TiSi2 (space group Cmcm), B in an interstitial position (B(i)), minimum-energy position, 3 Si and 2 Ti around B, α-B (rhombohedral) as the reservoir | DFT-r2SCAN (remark: not checked against measurements) | E_sol (no ZPE) 2.30 eV
NiAl (space group Pm-3m), randomly distributed substitutional Zn on Al sites, 12% of Al sites, equivalent to 6.1 per 100 total lattice sites | DFT-PBEsol | typical nearest-neighbor distance d(Zn–Zn) 3.64 Å | typical dNN(Zn→Al) 2.84 Å | typical dNN(Zn→Ni) 2.48 Å | typical nearest-neighbor distance d(Al–Al) 2.85 Å | typical dNN(Al→Ni) 2.46 Å | typical nearest-neighbor distance d(Ni–Ni) 2.83 Å